First-principles data

At the r2SCAN linear response, mean field level, NaMnP (sodium manganese phosphide) in No. 62 shows a mean-field Néel temperature T_N from linear-response theory of 881 K.
At the r2SCAN linear response, mean field level, RbFeO2 (rubidium iron oxide) in No. 122 (transition: Néel) shows a mean-field Néel temperature T_N from linear-response theory of 1664 K.
At the r2SCAN linear response, mean field level, LaFeN2 in P3121 shows a mean-field Néel temperature T_N from linear-response theory of 2393 K.
According to r2SCAN linear response, mean field, RbKPd2F6 (rubidium potassium palladium fluoride) in No. 123 has a mean-field Néel temperature T_N from linear-response theory of 1085 K.
According to r2SCAN linear response, mean field, Na2MnSe2 in Ibam (transition: Néel) has a mean-field Néel temperature T_N from linear-response theory of 937 K.
According to r2SCAN linear response, mean field, ZnVBrCl3 in Pmc21 has a mean-field Néel temperature T_N from linear-response theory of 559 K.
According to r2SCAN linear response, NiFe2O4 (nickel iron oxide) in No. 2 (transition: Néel) has a mean-field Néel temperature T_N from linear-response theory of 936 K.
According to r2SCAN linear response, mean field, Fe2OBr4 in C2/m (transition: Néel) has a mean-field Néel temperature T_N from linear-response theory of 1122 K.
At the r2SCAN linear response, mean field level, Ba2CrOsO6 (barium chromium osmium oxide) in No. 194 shows a mean-field Néel temperature T_N from linear-response theory of 790 K.
According to r2SCAN linear response, mean field, cubic Cl3MnTl has a mean-field Néel temperature T_N from linear-response theory of 203 K.
At the r2SCAN linear response, mean field level, NaLiCrAs (sodium lithium chromium arsenide) in No. 129 shows a mean-field Néel temperature T_N from linear-response theory of 1277 K.
According to r2SCAN linear response, mean field, LiFeS2 (lithium iron sulfide) in No. 122 has a mean-field Néel temperature T_N from linear-response theory of 1508 K.
At the r2SCAN linear response, mean field level, Ba3TiTc2O9 (barium titanium technetium oxide) in No. 123 shows a mean-field Néel temperature T_N from linear-response theory of 1165 K.
According to r2SCAN linear response, mean field, LiVCl3 (lithium vanadium chloride) in No. 182 (transition: Néel) has a mean-field Néel temperature T_N from linear-response theory of 495 K.
At the r2SCAN linear response, mean field level, BaFeMnOSe2 in No. 11 (transition: Néel) shows a mean-field Néel temperature T_N from linear-response theory of 751 K.
According to r2SCAN linear response, mean field, AsKMn3Se2 in No. 71 (transition: Néel) has a mean-field Néel temperature T_N from linear-response theory of 1287 K.
At the r2SCAN linear response, mean field level, Tl2AlCrF6 (thallium aluminum chromium fluoride) in No. 139 (transition: Néel) shows a mean-field Néel temperature T_N from linear-response theory of 57 K.
At the PBE+U linear response, mean field level, KMnGaAs2 in I-4m2 (transition: Néel) shows a mean-field Néel temperature T_N from linear-response theory of 462 K.
At the r2SCAN linear response level, Cl2CuO2Sr2 in No. 139 shows a mean-field Néel temperature T_N from linear-response theory of 406 K.
According to r2SCAN linear response, mean field, A-site-ordered perovskite Cu3Fe4LaO12 has a mean-field Néel temperature T_N from linear-response theory of 781 K.
According to PBE+U linear response, mean field, CrH2Li3O2 in No. 139 (transition: Néel) has a mean-field Néel temperature T_N from linear-response theory of 488 K.
At the r2SCAN linear response, mean field level, KAg(CO3)F in Ima2 shows a mean-field Néel temperature T_N from linear-response theory of 163 K.
At the r2SCAN linear response, mean field level, La2CrTcO8 (lanthanum chromium technetium oxide) in No. 2 (transition: Néel) shows a mean-field Néel temperature T_N from linear-response theory of 137 K.
At the r2SCAN linear response, mean field level, HOV in No. 123 shows a mean-field Néel temperature T_N from linear-response theory of 1291 K.
At the PBE+U linear response, mean field level, NiMnSe2 in Pmma (transition: Néel) shows a mean-field Néel temperature T_N from linear-response theory of 547 K.
According to r2SCAN+U linear response, RbFeTe2 in F222 (transition: Néel) has a mean-field Néel temperature T_N from linear-response theory of 1157 K, a Weiss constant θ from linear-response J_ij of -1142 K, a width of the magnon spectrum calculated by linear response of 140 meV and a spin-wave velocity (linear response) of 63.7 km s⁻¹.
At the r2SCAN+U linear response level, Li2AlMoO4 (lithium aluminum molybdenum oxide) in No. 13 (transition: Néel) shows a mean-field Néel temperature T_N from linear-response theory of 2312 K, a Weiss constant θ from linear-response J_ij of -3546 K, a width of the magnon spectrum calculated by linear response of 528 meV and a spin-wave velocity (linear response) of 154.4 km s⁻¹.
At the r2SCAN linear response, mean field level, NaOsO3 in Pnma (transition: Néel) shows a mean-field Néel temperature T_N from linear-response theory of 875 K.
According to r2SCAN linear response, mean field, K2MoCl6 (potassium molybdenum chloride) in No. 12 has a mean-field Néel temperature T_N from linear-response theory of 33 K.
According to r2SCAN linear response, mean field, LaBi3Fe4O12 (lanthanum bismuth iron oxide) in No. 161 has a mean-field Néel temperature T_N from linear-response theory of 921 K.
At the r2SCAN linear response level, Ca3AgRuO6 (calcium silver ruthenium oxide) in No. 167 (transition: Néel) shows a mean-field Néel temperature T_N from linear-response theory of 81 K, a Weiss constant θ from linear-response J_ij of -79 K, a width of the magnon spectrum calculated by linear response of 14 meV and a spin-wave velocity (linear response) of 7.7 km s⁻¹.
According to r2SCAN linear response, mean field, FFe2K3Te4 in No. 44 has a mean-field Néel temperature T_N from linear-response theory of 1017 K.